Calculated properties

Pd2NiPtGe4 (Pm), -0.8% biaxial strain in the (001) plane / DFT-PBEsol / V/N: 15.2 A^3/atom
Pb2TiVS6 (Pmm2), +1.6% biaxial strain in the (001) plane / DFT-r2SCAN / magnetic moment: 0.10 Bohr magnetons per atom